Simulation summary

Zr diffusion along the (11-22)[1-100] symmetric tilt grain boundary in hcp Ru by DFT-r2SCAN (remark: this method missed its lab check) → segregation energy from its most stable site in bulk Ru (negative if bound) -0.58 eV